Calculated properties

* monoclinic LaPd₈In₂ (No. 12): r²SCAN imaginary dielectric function ε_2 (interband only) at 3 eV 12, imaginary dielectric function ε_2 (interband only) at 5 eV 7.0
* rhombohedral Sr₂Au₆GaSi (No. 166): r²SCAN imaginary dielectric function ε_2 (interband only) at 3 eV 7.9, imaginary dielectric function ε_2 (interband only) at 5 eV 4.0
* RuI2Cl (Amm2): r²SCAN+rVV10 imaginary dielectric function ε_2 (interband only) at 3 eV 5.8, imaginary dielectric function ε_2 (interband only) at 5 eV 3.0
* tetragonal V₅Ru₂Rh (No. 139): r²SCAN imaginary dielectric function ε_2 (interband only) at 3 eV 28, imaginary dielectric function ε_2 (interband only) at 5 eV 12
* tetragonal Sc₃AuAl₂ (No. 123): r²SCAN imaginary dielectric function ε_2 (interband only) at 0.5 eV 33, imaginary dielectric function ε_2 (interband only) at 0.75 eV 36, imaginary dielectric function ε_2 (interband only) at 1 eV 36, imaginary dielectric function ε_2 (interband only) at 1.25 eV 29, imaginary dielectric function ε_2 (interband only) at 1.5 eV 28, imaginary dielectric function ε_2 (interband only) at 2 eV 21
* monoclinic Hf₄Ni₂AsP (No. 6): r²SCAN imaginary dielectric function ε_2 (interband only) at 0.5 eV 56, imaginary dielectric function ε_2 (interband only) at 0.75 eV 49, imaginary dielectric function ε_2 (interband only) at 1 eV 34, imaginary dielectric function ε_2 (interband only) at 1.25 eV 22, imaginary dielectric function ε_2 (interband only) at 1.5 eV 16, imaginary dielectric function ε_2 (interband only) at 2 eV 14
* hexagonal Nb₅Si₄ (No. 193): r²SCAN imaginary dielectric function ε_2 (interband only) at 3 eV 15, imaginary dielectric function ε_2 (interband only) at 5 eV 11
* monoclinic NbPdSi (No. 11): r²SCAN imaginary dielectric function ε_2 (interband only) at 0.5 eV 67, imaginary dielectric function ε_2 (interband only) at 0.75 eV 41, imaginary dielectric function ε_2 (interband only) at 1 eV 30, imaginary dielectric function ε_2 (interband only) at 1.25 eV 24, imaginary dielectric function ε_2 (interband only) at 1.5 eV 23, imaginary dielectric function ε_2 (interband only) at 2 eV 24
* triclinic Pd₄Cu₅Si (No. 2): r²SCAN imaginary dielectric function ε_2 (interband only) at 3 eV 9.5, imaginary dielectric function ε_2 (interband only) at 5 eV 5.4
* monoclinic Hf₄Ir₃Pd (No. 6): r²SCAN imaginary dielectric function ε_2 (interband only) at 0.5 eV 71, imaginary dielectric function ε_2 (interband only) at 0.75 eV 43, imaginary dielectric function ε_2 (interband only) at 1 eV 30, imaginary dielectric function ε_2 (interband only) at 1.25 eV 23, imaginary dielectric function ε_2 (interband only) at 1.5 eV 20, imaginary dielectric function ε_2 (interband only) at 2 eV 16
* tetragonal ScCo₂B₂C (No. 139): r²SCAN imaginary dielectric function ε_2 (interband only) at 3 eV 9.9, imaginary dielectric function ε_2 (interband only) at 5 eV 7.7
* cubic Ti₄Fe₂O (No. 227): r²SCAN imaginary dielectric function ε_2 (interband only) at 0.5 eV 68, imaginary dielectric function ε_2 (interband only) at 0.75 eV 54, imaginary dielectric function ε_2 (interband only) at 1 eV 41, imaginary dielectric function ε_2 (interband only) at 1.25 eV 38, imaginary dielectric function ε_2 (interband only) at 1.5 eV 30, imaginary dielectric function ε_2 (interband only) at 2 eV 20
* SrCaIrZn (R3m): r²SCAN+rVV10 imaginary dielectric function ε_2 (interband only) at 3 eV 5.5, imaginary dielectric function ε_2 (interband only) at 5 eV 2.3
* tetragonal CrNi₆Al (No. 123): r²SCAN imaginary dielectric function ε_2 (interband only) at 0.5 eV 49, imaginary dielectric function ε_2 (interband only) at 0.75 eV 53, imaginary dielectric function ε_2 (interband only) at 1 eV 58, imaginary dielectric function ε_2 (interband only) at 1.25 eV 56, imaginary dielectric function ε_2 (interband only) at 1.5 eV 46, imaginary dielectric function ε_2 (interband only) at 2 eV 33
* Sc2RuRh (Fm-3m): r²SCAN imaginary dielectric function ε_2 (interband only) at 3 eV 9.6, imaginary dielectric function ε_2 (interband only) at 5 eV 14
* tetragonal NdNi₂As₂ (No. 139): r²SCAN imaginary dielectric function ε_2 (interband only) at 3 eV 9.8, imaginary dielectric function ε_2 (interband only) at 5 eV 8.6